Simulation summary

MoP (P-6m2), free-standing 1.11 nm thick (0001) film, 7 atomic layers, both faces Mo-terminated, with 5.5 Cl atoms/nm² adsorbed in an ordered layer on the top face by DFT-r2SCAN => height of Cl above the film's highest atom 1.82 Å, shortest distance from adsorbed Cl to Mo 2.53 Å
ZrHfO4 (Pc, monoclinic), lanthanum–magnesium complex (LaHf–MgHf), polar orthorhombic phase, Hf and Zr in alternate (001) planes, charge 0, spin 1/2, about C1 symmetry, nucleus: O with 2 Zr at 2.09 to 2.10 Å, 1 O at 2.15 Å and 1 Hf at 2.58 Å, with the most spin by DFT-HSE06 (remark: a lower, rearranged state exists) => principal ¹⁷O hyperfine value (smallest in size) 48.6 MHz, principal ¹⁷O hyperfine value (middle in size) 49.9 MHz, principal ¹⁷O hyperfine value (largest in size) -240 MHz, core-polarization part of the isotropic ¹⁷O hyperfine coupling 83.7 MHz
hydroxyl-terminated monoclinic HfO2 (-111) (terminal OH: 2.3 nm⁻², bridging OH: 2.3 nm⁻², H2O: 2.3 nm⁻²), Cl atom (bonded to Mo; accepting 2 H bonds from O) of intact adsorbed MoO2Cl2, coverage 0.76 per nm² by PBEsol ΔSCF on r2SCAN+rVV10 geometries (remark: its lab check passed, but had no case like this; a bond of the surface opens) => core-level Cl 2p3/2 binding energy (from the vacuum level of the adsorbate-free surface, calibrated to one measured line) 203.09 eV
threefold-coordinated C atom with one dangling bond and three Si neighbours, near the interface between SiO2 and the polar (0001) and (000-1) faces of 4H-SiC (model no. 3), 0.8 Å into the 4H-SiC from interface 2, the C face, (000-1), of 4H-SiC against SiO2, total charge 0, reaction: C• + H2 → C-H + H by DFT-HSE06 (remark: one path at one site in one model; this method missed its lab check) => forward barrier 0.20 eV, reverse barrier 0.27 eV, reaction energy (final less initial state) -0.07 eV
the reaction Al(CH3)3* → Al(CH3)2* + CH3* on Rh(100) by RPBE//rev-vdW-DF2 (remark: this method puts whole depositions too far uphill) => reaction energy (each species adsorbed separately) -0.26 eV
gaseous Sb(NEtMe)2(OH)⁺, doublet, cation of: bis(ethylmethylamido)(hydroxo)antimony by ωB97X-D3(BJ) => Hirshfeld charge on the Sb atom 0.64 e, least positive Hirshfeld charge on one ethylmethylamido ligand 0.05 e, most positive Hirshfeld charge on one ethylmethylamido ligand 0.43 e, Hirshfeld charge on the hydroxo ligand -0.12 e, Hirshfeld spin population on the Sb atom 0.01, lowest Hirshfeld spin population on one ethylmethylamido ligand 0.07
bare Co(0001) slab, Br atom (bonded to 3 Co of the surface; one of 2 alike) of reacted Br2 (split into 2 × Br (on Co)), coverage 1.19 per nm² by PBEsol ΔSCF on r2SCAN+rVV10 geometries (remark: not checked against measurements; other products may be lower) => core-level Br 3d5/2 binding-energy shift (relative to Br bonded to Br in gaseous Br2, after adding the adsorbate-free surface's work function) -3.27 eV
R3m InGaZnO4 with Sb substituted for 4% of the Zn atoms (4.9×10²⁰ cm⁻³), crystal with Ga and Zn in separate layers, periodic array of neutral dopants, at the undoped r2SCAN lattice, site symmetry m, no spin-orbit coupling by TASK on r2SCAN geometries (remark: the same calculation in HSE06 missed its lab check) => calculated change in the band gap (undoped host with as many electrons in jellium) -0.011 eV, rise of the absorption edge (undoped host with as many electrons in jellium) 0.714 eV, optical effective mass (undoped host with as many electrons in jellium) 0.367 m_e, unscreened plasma energy (undoped host with as many electrons in jellium) 1.36 eV
γ-InSe:Cd (R3m) with 2% of In replaced by Cd (3.4 × 10^20 cm^-3), bulk layered crystal, periodic array of neutral dopants, site beside 3 Se and 1 In (in its layer's upper half, along z), at the undoped r2SCAN+rVV10 lattice, site symmetry 3m, no spin-orbit coupling by LAK on r2SCAN+rVV10 geometries (remark: the same calculation in HSE06 missed its lab check; another form is close in energy, and other methods may prefer it) => calculated change in the band gap on doping (between the host-like band edges) -0.014 eV
AlClF2(ads) → AlClF(ads) + F(ads) on Al-terminated Ni2Al3(10-11) by r2SCAN+rVV10//rev-vdW-DF2 (remark: this method puts whole depositions too far uphill) => reaction energy (each species adsorbed separately) 0.43 eV
the reaction Ni(PF3)2* → Ni(PF3)* + PF3* on Ni/Si-terminated NiSi(010) (axes b < a < c) by r2SCAN+rVV10//rev-vdW-DF2 (remark: this method puts whole depositions too far uphill) => reaction energy (each species adsorbed separately) -0.65 eV
the gas-phase ligand exchange ZrF4 + SiH2Cl2 → ZrHF3 + SiHCl2F by ωB97X-D3(BJ) => Zr-F distance (reacting bond in the first reactant) 1.90 Å, Zr-F Mayer bond order (reacting bond in the first reactant) 0.92, Hirshfeld charge on the Zr in the first reactant 1.06 e, Si-H distance (reacting bond in the second reactant) 1.47 Å, Si-H Mayer bond order (reacting bond in the second reactant) 0.94, Hirshfeld charge on the Si in the second reactant 0.35 e
the gas-phase protolysis WHBr4 + H2 → WH2Br3 + HBr by PW6B95-D3(BJ)//ωB97X-D3(BJ) (ωB97X-V for some structures) (remark: the same calculation in ωB97M-V missed its lab check on activation energies; strong spin-orbit coupling is left out) => activation enthalpy at 298 K (from separated reactants, doublet path) 86.7 kJ/mol
a bilayer of GaSe-type GaInTe2 (Te-Ga-In-Te from the bottom) on GaSe-type GaInTe2 (Te-In-Ga-Te from the bottom) in AbbA CbbC stacking, sites lettered from the bottom, anions in capitals by HSE06 on r2SCAN+rVV10 geometries (remark: not checked against measurements) => valence band maximum relative to the vacuum above (at 0.12 of the way from Γ to K) -5.413 eV, share of the valence band maximum on layer 1 from the bottom 50 %, share of the valence band maximum on layer 2 from the bottom 50 %, conduction band minimum relative to the vacuum above (at M) -3.942 eV, share of the conduction band minimum on layer 1 from the bottom 50 %, share of the conduction band minimum on layer 2 from the bottom 50 %
amorphous indium-gallium oxide (1:2 In:Ga), O atom (bonded to 3 Ga at 1.84 to 1.90 Å), defect-free, quenched sample 4 by DFT-r2SCAN (remark: such values missed their lab check; a learned potential made the glass) => quadrupole coupling C_Q of ¹⁷O 5.12 MHz, field-gradient asymmetry η 0.60
diffusion of the pair of substitutional Cl and a vacancy on Al sites along the Σ3 (112)[1-10] symmetric tilt grain boundary in L12 Al3Sc by DFT-r2SCAN (remark: not checked against measurements) => migration barrier (along [1-10]) 1.98 eV, migration barrier (along [11-1]) 1.93 eV, migration barrier in the easiest direction minus the bulk's 0.33 eV, migration barrier in the easiest direction minus the bulk's, plus the segregation energy -1.45 eV
ZrC (Fm-3m), Zr migration by the vacancy mechanism, self-diffusion by PBEsol on r2SCAN geometries (remark: not checked against measurements; a lower resting form isn't counted; activation energies built on it missed their lab check) => migration barrier (in all three dimensions) 4.62 eV
amorphous Al2O3 surface with an F coverage of 7.2 nm⁻², ligand transfer F* + AlCl3 → Cl* + AlFCl2, which hands Cl to a top Al atom (originally bonded to 2 O and 2 F), 1.11 nm² cell by ωB97M-V//r2SCAN+rVV10 (remark: r2SCAN+rVV10 missed its lab check on barriers; one patch of a glass that a learned potential made; the barrier may be largely the molecule's release from another site; the surface is metastable, as it has a lower form) => activation barrier (from the adsorbed state) 0.85 eV, transition-state energy (relative to the separated reactants) -1.12 eV, reverse barrier (from the adsorbed products) 0.67 eV, overall barrier (largest rise from any state to a later one, desorption included) 1.95 eV
amorphous oxide with a metal composition of In:Ga:Zn = 1:3:6, O atom (neighbours Zn at 1.90 Å (which has 4 O), Zn at 1.92 Å (4 O), Zn at 1.96 Å (4 O), Zn at 2.34 Å (4 O); 2.35 Å from the defect) at an O vacancy (charge 0; the missing O was bonded to 1 Ga and 3 Zn; nearest metals Zn at 1.5 Å, Ga at 1.6 Å, Zn at 2.0 Å, Zn at 2.7 Å and Zn at 3.5 Å) by DFT-r2SCAN (remark: not checked against measurements; a learned potential made the glass; with the core hole its sign may differ) => initial-state O 1s binding-energy shift (relative to its element's mean in the defect-free film) 0.19 eV, initial-state O 1s binding-energy shift (relative to the same atom without the defect) 0.79 eV
shorted thin-film capacitor of wurtzite-structured Al0.67Sc0.33N(0001) with Ti-terminated TiN(111) as top and bottom electrodes, 8 cation planes thick, ordered alloy with zigzag chains of the rarer cation, rock-salt TiN strained to fit the film, abrupt single-domain model, with Al in place of all the outermost cations at its top interface, at the top electrode by PBEsol with a finer k-mesh on r2SCAN+rVV10 geometries (remark: the same calculation in r2SCAN+rVV10 missed its lab check; the electrode is strained by up to 5.6%; includes any change in the interface's bonding) => change in the electron barrier on polarization switching (pointing away from the electrode minus toward it) -0.90 eV
gas-phase formation of Ir(HCOO)Cl2 and HCl from IrCl3 and HCOOH by protonolysis by PW6B95-D3(BJ)//ωB97X-D3(BJ) (remark: the same calculation in ωB97M-V missed its lab check on activation energies; strong spin-orbit coupling is left out) => activation enthalpy at 298 K (from separated reactants, triplet path) -4.5 kJ/mol
IrCl3* dissociation to IrCl2* + Cl* on CH3/Ir(111) with 7.8 CH3 species/nm², 1.03 nm² cell by RPBE//rev-vdW-DF2 => energy of the transition state relative to the gas-phase reactant 1.06 eV, energy of the transition state less that on the clean surface, both relative to the gas 3.69 eV
amorphous oxide with a metal composition of In:Ga:Zn = 1:1:4, O atom (neighbours Ga at 1.86 Å (which has 4 O), Zn at 1.93 Å (4 O), In at 2.13 Å (3 O); 2.64 Å from the defect) at an O vacancy (charge 0; the missing O was bonded to 1 In and 2 Zn; nearest metals Zn at 1.6 Å, Zn at 1.7 Å, In at 1.8 Å, Zn at 2.8 Å and In at 3.0 Å) by r2SCAN ΔSCF (remark: not checked against measurements; a learned potential made the glass) => core-level O 1s binding-energy shift (relative to its element's mean in the defect-free film) -0.42 eV
bare WC(0001), ending in W, ordered monolayer of the carboxylic acid C19H38O2 (R-COOH → RCOO* + ½ H2, R = octadecyl), 3.9 molecules per nm², 2 per cell by rev-vdW-DF2 (remark: not checked against measurements; a carboxylate has bent over, and binds through its carbon too) => reaction energy per molecule (from the uncoated surface and the gas, negative if favourable) -3.43 eV, reaction energy per area (from the uncoated surface and the gas, negative if favourable) -13.4 eV/nm²
ZnO, carbon substituting for oxygen (CO), net spin 3 μB at charge +1 and 2 μB at charge 0 by DD-r2SCAN (remark: one charge is never the lowest (negative U)) => mass-weighted displacement ΔQ between the charge states (+1/0) 3.40 amu^½ Å, largest displacement of an atom between the charge states (+1/0) 0.19 Å
amorphous oxide with a metal composition of In:Ga:Zn = 2:1:3, Zn atom (bonded to 4 O; 3.66 Å from the defect) at an O vacancy holding one H (charge -1; as H on metal; the missing O was bonded to 2 In and 2 Zn; nearest metals In at 2.2 Å, In at 2.3 Å, Zn at 2.4 Å, Ga at 2.9 Å and Zn at 3.0 Å) by DFT-r2SCAN (remark: such values missed their lab check; a learned potential made the glass; it may ionize in a larger cell; metals trap two of the electrons, and in HSE06 such forms are almost never as stable as charge +1) => quadrupole coupling C_Q of ⁶⁷Zn -26.1 MHz, field-gradient asymmetry η 0.70
silicon (001) (clean, 2x1 reconstruction), band of the rock of AsH2 bonded to Si (one mode per cell) at the reacting site after the step AsH3(g) → AsH2* + H* (at the two atoms of one dimer (bare Si and bare C)), 2.4 nm² cell by rev-vdW-DF2 (remark: not checked against measurements; the product may have lower forms) => infrared intensity (per cell, field normal to the surface) 0.1 km/mol
AlSc (Pm-3m, cubic), argon trapped by the scandium vacancy by DFT-r2SCAN (remark: not checked against measurements) => log10 of the vacancies per host atom needed to trap half of the Ar (100 °C) -51.0, log10 of the vacancies per host atom needed to trap half of the Ar (400 °C) -28.4, log10 of the vacancies per host atom needed to trap half of the Ar (800 °C) -18.0
monoclinic ZrO2 (P21/c, monoclinic), lanthanum–nitrogen complex (LaZr–NO), charge -1, spin 1/2, on the O site with 4 Zr at a mean 2.21 Å, about C1 symmetry, nucleus: La with 6 O at 2.24 to 2.46 Å and 1 N at 2.44 Å, part of the defect, 2.44 Å from the atom with the most spin by PBEsol on HSE06 geometries (remark: this charge is never the stable one; the isotropic part lacks core polarization) => isotropic ¹³⁹La hyperfine coupling a 93.4 MHz, axial ¹³⁹La hyperfine coupling b (A∥ = a + 2b) 78.0 MHz
β-Ga2O3, titanium–zinc complex (TiGa–ZnGa), charge +1, spin 1/2, on the Ga site with 4 O at a mean 1.84 Å and the Ga site with 6 O at a mean 2.00 Å, about C1 symmetry, nucleus: O with 2 Ga at 1.91 to 2.04 Å and 1 Zn at 1.99 Å, with the most spin by DFT-HSE06 => net p spin on the atom (in its PAW sphere) 0.604 electrons
rhombohedral TiBaO3, manganese substituting for titanium (MnTi), with the pure elements as reservoirs by rev-vdW-DF2 with HSE06 band edges (remark: not checked against measurements) => formation energy with Fermi level in mid gap 4.50 eV, most stable charge with Fermi level in mid gap 0.00 e
Al(CH3) on Al/Co-terminated CoAl(110) with 14.3 preadsorbed Al atoms/nm², 0.91 nm² cell by rev-vdW-DF2 => net Bader charge on the adsorbate 0.27 e, work function change on adsorption 0.05 eV, highest harmonic wavenumber of the adsorbate 3009 cm-1